formula, symmetry, system, theory, ¹¹⁹Sn ΔδIS (max − min over sites) [mm/s], ¹¹⁹Sn Mössbauer quadrupole splitting ΔEQ [mm/s]
Sn5S6, C2/m, element: Sn, r2SCAN+rVV10, 2.32, 1.04